Simulation summary

## Cu<sub>2</sub>Au<sub>7</sub>Ga<sub>2</sub> intermetallic in C2/m, No. 12
r2SCAN meta-GGA results
average Cu Bader charge: 0.25 e
average Au Bader charge: -0.25 e
average Ga Bader charge: 0.63 e

## Zr<sub>4</sub>NiGa<sub>3</sub> intermetallic in Pmm2, No. 25
r2SCAN meta-GGA results
average Zr Bader charge: 1.39 e
average Ni Bader charge: -1.54 e
average Ga Bader charge: -1.34 e